DFT results

| crystal | space group | system | functional | remark | result | measured |
|---|---|---|---|---|---|---|
| SnS2 | I4/mcm | - | RPA@r²SCAN | - | ΔHf -0.31 eV per atom | SnS2 (P-3m1): formation enthalpy -167 kJ/mol (298 K) |
| BaPtS6 | P-1 | - | PBEsol | without LO-TO splitting | ω_max(Γ) 488 cm^-1 | - |
| TiMo2Cr | P4/mmm | - | MACE-MPA-0 (machine-learned potential) | - | ΔHf -0.05 eV per atom | - |
| CaCu2SiAs | I4mm | on the lattice of CaPd2SiAs | r2SCAN | - | c-axis resistivity–mean free path product 21.72 10⁻¹⁶ Ω m² | - |
| TaNbWMo | I4/mmm | -1% biaxial strain in the (001) plane | HSE06 | - | N(E) within ~0.2 eV of EF 0.565 states/eV per atom; strain energy Es 4.082 meV atom⁻¹; half-trace of the in-plane stress tensor (compression negative) -4.395 GPa | - |
| Rb6H4IBr | C2/m | - | r2SCAN | - | average Rb-site bond length (6 nearest neighbors) 3.231 Å | - |
| NaBaBi | F-43m | - | PBEsol | doubtful | static dielectric constant 11.3 | - |
| half-Heusler TaRhSn | - | - | GW (G0W0@HSE06) | - | computed Eg^dir 2.016 eV | - |
| Ta2Se | P4/nmm | +2% biaxial strain in the (001) plane | r²SCAN+D3(BJ) | - | lowest zone-centre optic mode frequency (negative when imaginary) 45.66 cm^-1 | - |
| SrCuSi | I4_1md | - | r2SCAN | - | ΔHf -0.35 eV per atom | - |
| NbMo5PtCu | Pmm2 | - | AM05 | - | N(E) within ~0.2 eV of EF 1.071 states/eV per atom | - |
| V3Al | P4/mmm | -2.4% biaxial strain in the (100) plane | MACE-MPA-0 (machine-learned potential) | - | V/N 13.5 Å3/atom | - |